Compound  Case  Functional  Remark  Result
F/Si(100)-(2×1) (two F per dimer, one on each atom)  one impact of a neutral 50 eV Ar atom, incident at 75° from the normal, on a line that passes 1.24 Å from F 1.5 Å above the top and 0.74 Å from F 1.5 Å above the top, slab at 0 K, depths below the host's highest atom, negative above it  r²SCAN molecular dynamics  one trajectory, not a mean  ΔPE at 26 fs 0.34 eV; ΔPE at 30.2 fs 2.00 eV; ΔPE at 35.5 fs 5.99 eV; ΔPE at 43.7 fs 2.92 eV; ΔPE at 61.8 fs 4.75 eV; ΔPE at 80.1 fs 4.11 eV
α-cristobalite SiO₂(101) at a coverage of 4.9 Cl/nm²  one impact of a neutral 25 eV Ar atom, incident along the normal, on a line that passes 1.52 Å from Cl 1.5 Å above the top and 1.48 Å from Si 0.5 Å below the top, slab at 0 K, depths below the host's highest atom, negative above it  r²SCAN molecular dynamics  one trajectory, not a mean  ΔPE at 34 fs 4.83 eV; ΔPE at 42 fs 3.36 eV; ΔPE at 58.5 fs 7.96 eV; ΔPE at 83.8 fs 12.99 eV; ΔPE at 115.4 fs 15.15 eV; ΔPE at 198.5 fs 12.04 eV
monoclinic HfO₂(1̄11), initially bare, with O replaced by 2 F at 10.7 per nm²  recoil ejection of HfF2 from the surface, kick along the outward normal to the group HfF2 as a whole, which has 4 Hf-F bonds to the surface and whose Hf lies 1.63 Å below the highest atom, 1.31 nm² cell at 0 K, one trajectory after a recoil of 10.88 eV  r²SCAN molecular dynamics  may be off, as the trajectory didn't conserve energy well  ΔPE at 179.97 fs 5.31 eV
β-Si₃N₄(0001) (clean, reconstructed surface)  one impact of a neutral 25 eV He atom, incident along the normal, on a line that passes 1.78 Å from N 0.8 Å below the top and 0.46 Å from Si 1.9 Å below the top, slab at 0 K, depths below the host's highest atom, negative above it  r²SCAN molecular dynamics  the pseudopotentials make the closest collision's repulsion too low; one trajectory, not a mean  ΔPE at 0.4 fs 0.03 eV; ΔPE at 2.2 fs 0.19 eV; ΔPE at 4.1 fs 0.91 eV; ΔPE at 6 fs 3.05 eV; ΔPE at 8.4 fs 15.00 eV; ΔPE at 8.9 fs 16.33 eV
reconstructed F-terminated a-Al₂O₃ surface  recoil ejection of AlF from the surface, kick along the outward normal to the group AlF as a whole with ligands that it shared with its neighbours, which has 3 Al-O and 1 F-Al bonds to the surface and whose Al lies 2.74 Å below the highest atom, 1.11 nm² cell at 0 K, one trajectory after a recoil of 20.1 eV  r²SCAN molecular dynamics  a learned potential made the glass  ΔPE at 5.92 fs 1.58 eV; ΔPE at 12.05 fs 3.72 eV; ΔPE at 18.43 fs 5.71 eV; ΔPE at 24.96 fs 7.39 eV; ΔPE at 33.74 fs 9.08 eV; ΔPE at 43.86 fs 9.81 eV
Si₀.₅Ge₀.₅(100)-(2×1):H surface (initially one H per dimer atom) with HCl added at a coverage of 1.6 nm⁻²  recoil ejection of H from the surface, kick along the outward normal to the H atom, which has 1 H-Ge bond to the surface and lies 0.49 Å below the highest atom, 1.22 nm² cell at 0 K, one trajectory after a recoil of 3.315 eV  r²SCAN molecular dynamics  -  ΔPE at 2.26 fs 1.04 eV; ΔPE at 5.29 fs 2.31 eV; ΔPE at 9.86 fs 2.83 eV; ΔPE at 16.39 fs 3.04 eV
initially adsorbate-free Mo(100) slab with N added at an areal density of 10.1 nm⁻²  recoil ejection of N from the surface, kick along the outward normal to the N atom, which has 5 N-Mo bonds to the surface and is outermost, 0.79 nm² cell at 0 K, one trajectory after a recoil of 7.976 eV  r²SCAN molecular dynamics  -  ΔPE at 5.26 fs 1.14 eV; ΔPE at 11.23 fs 3.25 eV; ΔPE at 17.38 fs 5.01 eV; ΔPE at 27.39 fs 6.26 eV; ΔPE at 43.31 fs 6.73 eV; ΔPE at 62.54 fs 6.93 eV
pristine Al(100)  recoil ejection of Al from the surface, kick along the outward normal to the Al atom, which has 12 Al-Al bonds to the surface and lies 2.03 Å below the highest atom, 1.27 nm² cell at 0 K, one trajectory after a recoil of 12.36 eV  r²SCAN molecular dynamics  -  ΔPE at 5.79 fs 0.76 eV; ΔPE at 11.97 fs 3.00 eV; ΔPE at 17.89 fs 4.61 eV; ΔPE at 26.33 fs 3.43 eV; ΔPE at 35.3 fs 2.26 eV; ΔPE at 42.75 fs 3.07 eV
TiN(100) with O on N sites, 5.6 per nm², starting from the bare surface  recoil ejection of TiO from the surface, kick along the outward normal to the group TiO as a whole with ligands that it shared with its neighbours, which has 3 Ti-N, 1 Ti-O and 4 O-Ti bonds to the surface and whose Ti lies 0.27 Å below the highest atom, 0.71 nm² cell at 0 K, one trajectory after a recoil of 11.17 eV  r²SCAN molecular dynamics  -  ΔPE at 9.2 fs 1.27 eV; ΔPE at 19.35 fs 2.99 eV; ΔPE at 30.47 fs 4.74 eV; ΔPE at 43.15 fs 5.98 eV; ΔPE at 60.35 fs 7.42 eV; ΔPE at 79.23 fs 8.59 eV
pristine W(100)  one impact of a neutral 25 eV He atom, incident along the normal, on a line that passes 1.63 Å from W at the top and 1.06 Å from W 1.5 Å below the top, slab at 0 K, depths below the host's highest atom, negative above it  r²SCAN molecular dynamics  one trajectory, not a mean  ΔPE at 379.9 fs 11.46 eV